Calculated properties

* SiCl2I/HfSi(210) (Si termination, lattice parameters b < c < a): rev-vdW-DF2 shortest bond from adsorbate Cl to surface Hf 2.61 Å, shortest bond from adsorbate Si to surface Hf 2.64 Å, shortest bond from adsorbate I to surface Hf 2.99 Å, longest Cl-Si bond length within the adsorbate 2.31 Å, Si-I bond length within the adsorbate 2.75 Å
* adsorbed InCl3 on amorphous HfO2 at an OH coverage of 6.7 groups per nm², not dissociated, surface concentration 0.84E14 cm-2: r2SCAN+rVV10 (remark: one small patch, and a learned potential made the glass) shortest bond from adsorbate Cl to surface Hf 2.67 Å, shortest bond from adsorbate In to surface O 2.11 Å, shortest hydrogen bond (O-H···Cl, from the surface's H to the acceptor) 2.08 Å, largest change in In-Cl bond length on adsorption 0.281 Å